We ran rev-vdW-DF2 on SiH2I2 on CoSi2(111) with Si termination and an I precoverage of 6.3 per nm² (supercell area of 1.12 nm²) (remark: the layer has a lower arrangement that the search missed) and found that its adsorbate I–Si bond length is 2.46 angstrom and its adsorbate Si–H bond length is 1.49 angstrom.